Ba5OSb2Te (P4/mmm, #123) / DFT-r2SCAN / volume: 38.8 Å³/atom
ordered SrScIn0.75Ga0.25 (I4mm, #107), +1% [110] uniaxial strain / DFT-r2SCAN / volume: 31.7 Å³/atom